Calculated properties

* rhombohedral barium titanate (R3m), carbon-for-oxygen substitution: DD-RSH-CAM (remark: this charge state isn't settled) nearest-neighbour C–Ti distance, charge state 0 2.12 Å, Δr(C) from the lattice site, q = 0 0.08 Å, nearest-neighbour C–Ti distance, charge state -2 1.88 Å, Δr(C) from the lattice site, q = -2 0.10 Å